Calculated properties

- ordered NiGe₀.₅Si₀.₅(0 1 0) slab (P2₁/m, no. 11), 6.8 Å thick layer: PET-OMat-S (machine-learned potential) surface energy per unit area 1.50 J/m²
- ordered Hf₀.₅Zr₀.₅Se₂(112̄0) slab (R3̄m, no. 166), 9.9 Å thick layer: r2SCAN meta-GGA surface energy per unit area -0.30 J/m²
- LiI (Fm-3m), (001) surface, 5.9 Å film: RPBE (remark: doubtful: it includes the strain energy of another functional's geometry) surface energy per unit area 0.00 J/m²
- HfTiGeSi3 (C2), (100) surface, 4.3 Å film: GGA-PBE (remark: doubtful: it includes the strain energy of another functional's geometry) surface energy per unit area 1.41 J/m²
- MgLiBi(1 1 0) slab (F4̄3m, no. 216), 11.4 Å thick layer: BLYP (remark: doubtful: it includes the strain energy of another functional's geometry) surface energy per unit area 0.17 J/m²
- Ti₂Nb₅(1 1 0) slab (C2/m, no. 12), 13.5 Å thick layer: DFT-LDA (remark: doubtful: it includes the strain energy of another functional's geometry) surface energy per unit area 2.42 J/m²
- corundum-type In₂O₃(0001) slab (R3̄c, no. 167), 7.4 Å thick layer: GGA-PBEsol (remark: doubtful: it includes the strain energy of another functional's geometry) surface energy per unit area 1.02 J/m²
- CsI3 (Pnma), (001) surface, 15.1 Å film: PET-OMAD-S (machine-learned potential) surface energy per unit area 0.08 J/m²
- rhombohedral GeTe(112̄0) slab, 8.5 Å thick layer: RPBE surface energy per unit area 0.19 J/m²
- bcc Mo(1 1 0) slab, 11.1 Å thick layer: GGA-PBE surface energy per unit area 2.86 J/m²; vs observed: Mo (bcc, Im-3m): mean surface energy 2.2 J/m²
- RhCo (P-6m2), (11-20) surface, 5.2 Å film: DFT-LDA (remark: doubtful: it includes the strain energy of another functional's geometry) surface energy per unit area 3.22 J/m²
- MgZn₂O₃(112̄0) slab (P3m1, no. 156), 9.7 Å thick layer: PBE+D3(BJ) (remark: doubtful: it includes the strain energy of another functional's geometry) surface energy per unit area 1.43 J/m²
- TiNiSi4 (R-3m), (11-20) surface, 9.1 Å film: GGA-PBEsol surface energy per unit area 1.64 J/m²
- MgO (Fm-3m), (001) surface, 8.4 Å film: GGA-PBE (remark: doubtful: it includes the strain energy of another functional's geometry) surface energy per unit area 0.81 J/m²; vs observed: surface energy 1.15 J/m² (single crystal, (001) face, 298 K, in air, cleavage)
- Hf₂Ti₂CN(0 1 0) slab (Cmmm, no. 65), 11.4 Å thick layer: rev-vdW-DF2 (remark: doubtful: it includes the strain energy of another functional's geometry) surface energy per unit area 2.75 J/m²
- FeTeS (Pmn21), (010) surface, 4.9 Å film: r2SCAN meta-GGA (remark: doubtful) surface energy per unit area 1.01 J/m²
- NbWCN(112̄0) slab (P3m1, no. 156), 5.8 Å thick layer: GGA-PBEsol surface energy per unit area 3.52 J/m²
- Si₃C(112̄0) slab (R3m, no. 160), 9.9 Å thick layer: PET-OMat-S (machine-learned potential) surface energy per unit area 0.79 J/m²
- NbSiAs(1 0 0) slab (P4/nmm, no. 129), 8.7 Å thick layer: GGA-PBE (remark: doubtful: it includes the strain energy of another functional's geometry) surface energy per unit area 1.82 J/m²
- InGaNAs(112̄0) slab (P3m1, no. 156), 3.7 Å thick layer: DFT-LDA (remark: doubtful: it includes the strain energy of another functional's geometry) surface energy per unit area 0.20 J/m²
- BaCu(101̄0) slab (P6₃/mmc, no. 194), 7.8 Å thick layer: PET-MAD-S 1.6 (machine-learned potential) surface energy per unit area 0.66 J/m²
- ordered In₀.₅Ga₀.₅Te(112̄0) slab (R3̄m, no. 166), 4.2 Å thick layer: GGA-PBEsol surface energy per unit area 0.21 J/m²
- Al(1 1 1) slab (Fm3̄m, no. 225), 16.3 Å thick layer: PET-OMAD-S (machine-learned potential) surface energy per unit area 0.95 J/m²; vs observed: Al (fcc, Fm-3m): mean surface energy 1.1 J/m²
- TiSi(1 1 0) slab (Fm3̄m, no. 225), 5.3 Å thick layer: PET-OMAD-S (machine-learned potential) surface energy per unit area 2.10 J/m²